First-principles data

orthorhombic Al4Pu in Imma, orthorhombic, hydrogen interstitial by r2SCAN -> binding energy (BE) of one additional H atom 0.04 eV, effective volume of one added hydrogen atom 2.2 Å^3, change in total magnetization of the cell upon insertion of one H atom 0.12 μ_B